{"formula": "YRu₂GeSi", "sg": "I4mm", "xc": "rMS-RPBEl", "ΔE_f [eV atom⁻¹]": -0.80}
{"formula": "ScPtPd₂", "sg": "P4/mmm", "xc": "LDA", "ΔE_f [eV atom⁻¹]": -0.97}
{"formula": "CaZn₄Se₅", "sg": "I4̄m2", "xc": "r2SCAN+rVV10", "ΔE_f [eV atom⁻¹]": -1.02}
{"formula": "Sc₂SiO₅", "sg": "Cmc2₁", "xc": "TM", "remark": "doubtful: it includes the strain energy of another functional's geometry", "ΔE_f [eV atom⁻¹]": -3.28}
{"formula": "CuGaSiSe₄", "sg": "I4̄", "xc": "LDA", "remark": "doubtful: it includes the strain energy of another functional's geometry", "ΔE_f [eV atom⁻¹]": -0.42}
{"formula": "Au₂Sb", "sg": "Fm3̄m", "xc": "PBEsol", "ΔE_f [eV atom⁻¹]": 0.10}
{"formula": "CaRhSn₅", "sg": "P4/mmm", "xc": "LDA", "ΔE_f [eV atom⁻¹]": -0.44}
{"formula": "CuScSe₂", "sg": "P4/mmm", "xc": "HSE06", "remark": "doubtful: it includes the strain energy of another functional's geometry", "ΔE_f [eV atom⁻¹]": -1.13}
{"formula": "Nb₃Pd", "sg": "Cmmm", "xc": "r²SCAN", "ΔE_f [eV atom⁻¹]": -0.18}
{"formula": "Ti₄NiAl", "sg": "I422", "xc": "r2SCAN+rVV10", "ΔE_f [eV atom⁻¹]": -0.18}
{"formula": "ordered ZnSe₀.₇₅Te₀.₂₅", "sg": "Cm", "xc": "r²SCAN", "ΔE_f [eV atom⁻¹]": -0.75}
{"formula": "CaCu₂O₄", "sg": "Pmna", "xc": "r2SCAN+D4", "remark": "doubtful: it includes the strain energy of another functional's geometry", "ΔE_f [eV atom⁻¹]": -1.48}
{"formula": "Mg3Zn2S5", "sg": "I-4m2", "xc": "r²SCAN", "ΔE_f [eV atom⁻¹]": -1.38}
{"formula": "NaLaLiInCl₆", "sg": "R3", "xc": "PBEsol", "ΔE_f [eV atom⁻¹]": -1.83}
{"formula": "Ge₂TiCl₈", "sg": "C2/m", "xc": "LDA", "ΔE_f [eV atom⁻¹]": -1.44}
{"formula": "Ag₂CuSbTe₄", "sg": "I4̄2m", "xc": "PET-OMAD-S (machine-learned potential)", "ΔE_f [eV atom⁻¹]": 0.04}
{"formula": "ordered Cd₀.₂Hg₀.₄Zn₀.₄Se", "sg": "R3m", "xc": "r²SCAN", "ΔE_f [eV atom⁻¹]": -0.56}
{"formula": "TaTi₄CN₄", "sg": "P3m1", "xc": "PBEsol", "ΔE_f [eV atom⁻¹]": -1.25}
{"formula": "MgLu₂RhO₆", "sg": "R3̄", "xc": "r2SCAN+rVV10", "ΔE_f [eV atom⁻¹]": -2.75}
{"formula": "BiInSb₂S₆", "sg": "Imm2", "xc": "MS-B86bl", "remark": "doubtful: it includes the strain energy of another functional's geometry", "ΔE_f [eV atom⁻¹]": 0.12}
{"formula": "ordered Ba₂Si₀.₅Ge₀.₅O₄", "sg": "Pmn2₁", "xc": "HSE06", "ΔE_f [eV atom⁻¹]": -2.82}
{"formula": "ordered Hf₀.₂₅Ti₀.₇₅N", "sg": "Pmmm", "xc": "PBEsol", "ΔE_f [eV atom⁻¹]": -1.94}
{"formula": "ordered Ga₂.₅Al₀.₅N₂As", "sg": "P3m1", "xc": "LDA", "remark": "doubtful: it includes the strain energy of another functional's geometry", "ΔE_f [eV atom⁻¹]": -0.38}
{"formula": "Fe₅Rh", "sg": "C2/m", "xc": "r2SCAN+rVV10", "remark": "doubtful: it includes the strain energy of another functional's geometry", "ΔE_f [eV atom⁻¹]": -0.11}